Calculated properties

BaSr2RhO5 [Immm], (010) surface, 5.9 Å film by DFT-r2SCAN → WF 3.43 eV
CoCr [Pmma, #51], (001) slab, slab thickness = 4.3 Å by r²SCAN-L → WF 4.58 eV
Cu3Mg3Y, film, in (0001) orientation,, ~9 Å thick, indexed on the ordered crystal's axes, outermost Mg replaced by Li by DFT-r2SCAN → WF 3.28 eV
CuGe2Hf [P4/nmm, #129], (100) slab, slab thickness = 5.6 Å by DFT-PBEsol → WF 4.39 eV
GeMgMn [P4/nmm, #129], (100) slab, slab thickness = 3.8 Å by r²SCAN+rVV10 → WF 4.04 eV
NTa2Zr [P4/nmm, #129], (100) slab, slab thickness = 4.9 Å by DFT-r2SCAN → WF 3.38 eV
Hf3S9TeZr2, antimony incorporated on the sulfur sublattice (site 3 of 9) in a sheet, 1 of 18 replaced by DFT-HSE06 (remark: doubtful) → WF 5.73 eV
In2Po5, zinc incorporated on the indium sublattice in a sheet, 1 of 10 replaced by r²SCAN+D3(BJ) → WF 4.98 eV
Ru5SnTi4 [P4/mmm, #123], (101) slab, slab thickness = 9.0 Å by vdW-DF-cx → WF 3.35 eV
Mg2Pd5Al [Pbam], (100) surface, 10.8 Å film by r²SCAN+SOC → WF 4.07 eV
PtScSn, film, in (10-10) orientation,, ca. 8 Å thick, outermost platinum exchanged for copper by DFT-HSE06 → WF 4.52 eV
Mg5O6V [C2/m, #12], (010) slab, slab thickness = 4.5 Å by DFT-PBEsol (remark: doubtful) → WF 3.07 eV
Be2Hf [P6/mmm, #191], (11-20) slab, slab thickness = 15.1 Å by MS0 → WF 4.29 eV
GeSbY2, film, in (001) orientation,, thickness: approx. 8 Å, indexing: ordered cell by DFT-PBEsol → WF 3.64 eV
I6Rb2Ru [Fm-3m, #225], (111) slab, slab thickness = 19.1 Å by WC → WF 5.24 eV
BiIn2Sr, film, in (100) orientation,, thickness: approx. 10 Å, indexing: ordered cell by DFT-HSE06 (remark: doubtful) → WF 3.43 eV
AlC2Hf [P4/mmm, #123], (110) slab, slab thickness = 13.5 Å by DFT (LDA) → WF 4.55 eV
trigonal barium silicide, (11-20) slab, slab thickness = 10.1 Å by DFT-HSE06 → WF 3.00 eV
Hf2IrO8W [Cmm2, #35], (100) slab, slab thickness = 10.2 Å by DFT-r2SCAN → WF 5.27 eV
HgAs2 [P-3m1], (11-20) surface, 11.1 Å film by DFT (LDA) (remark: doubtful) → WF 4.64 eV
CoGaGe, film, in (110) orientation,, ~10 Å thick, indexed on the ordered crystal's axes, outermost Co replaced by Ni by AM05 → WF 4.47 eV
Ga2InPd8 [Immm, #71], (001) slab, slab thickness = 12.1 Å by DFT-PBEsol → WF 4.93 eV
Al3CuFe2, film, in (110) orientation,, approximately 8 Å thick by DFT-PBEsol → WF 4.78 eV
In2MgSc3, film, in (110) orientation,, ca. 8 Å thick, outermost indium exchanged for thallium by DFT (LDA) → WF 4.15 eV